Simulation summary

Y3Cu3AlIn2 in Amm2 was studied in AM05 (remark: doubtful: it includes the strain energy of another functional's geometry), where its ΔE_mix vs. P-62m YCuIn and P-62m YCuAl equals 1.131 meV per atom.
Within optB88-vdW, Y3Cu3Al2In in Amm2 (remark: doubtful: it includes the strain energy of another functional's geometry) is found to have a ΔE_mix vs. P-62m YCuIn and P-62m YCuAl of 1.261 meV per atom.